We ran PBEsol+D3(BJ)-ATM on Ga2 Te5 [I4/m] and found that its volume is 28.1 Å³/atom. When B3 Rh2 [P63/mmc] is calculated with HSE, the volume is 9.6 Å³/atom. When Co1 Fe1 P2 Sr1 [I-4m2] is calculated with rMS-RPBEl, the volume is 16.5 Å³/atom. When La2 Mg2 Pd1 [I4/mmm] is calculated with HSEsol, the volume is 26.7 Å³/atom.